Computed values

cubic SrTiO3 (Pm-3m) containing 1.0×10²¹ cm⁻³ substitutional F on O sites (2.08% site fraction), neutral dopants on a regular lattice, r2SCAN cell of the dopant-free crystal, SOC off / HSE06 on r²SCAN geometries (remark: not checked against measurements; forms that distort the whole host were lower) / root-mean-square matrix element for electron scattering by dopants, multiplied by the cell volume, at wavevector transfer 0.80 Å⁻¹ and 0.09 eV from the band edge 4 eV Å³
OH-terminated α-cristobalite SiO2(101) with 4.9 OH nm⁻² as single silanols, reaction O-BH2* + H2O → O-BH(OH)* + H2 (co-reactant's ligand exchange; following O-H* + BH3 → O-BH2* + H2; the grafted B is bonded to one O of the surface), 1.63 nm² supercell / HSE06-D3(BJ)//r²SCAN+rVV10 with a ωB97M-V cluster correction (remark: not checked against measurements) / adsorption energy prior to reaction (negative values indicate binding) -0.88 eV / ΔE from infinitely separated reactants to infinitely separated products -1.33 eV / energy of reaction with all products still adsorbed, relative to the isolated reactants -1.40 eV / desorption energy E_des of the gaseous product 0.07 eV
gaseous PCl2(SH), name: dichloro(sulfanyl)phosphine / binary-encounter-Bethe (BEB) theory on G0W0 levels//ωB97X-D3(BJ) (remark: this method missed its lab check) / peak total electron-impact ionisation cross-section 14.5 Å²
Si-Si oxidation in the SiF3-SiH2F silicon cluster model by H2O2(aq), extra explicit H2O: 3, etchant: 1 mol/L, reaction type: multistep oxidation / ωB97M-V/SMD//B3LYP-D4 (remark: this method missed its lab check) / Gibbs energy of activation at 25 °C taken as the largest increase from the reactants or any preceding minimum 39.2 kJ/mol / log10 of the pseudo-first-order Eyring rate constant per bond in s⁻¹ at 25 °C and 1 mol/L etchant 5.9 / base-10 logarithm of the second-order rate constant per bond in L/(mol·s) from the Eyring equation at 25 °C and infinite dilution 5.9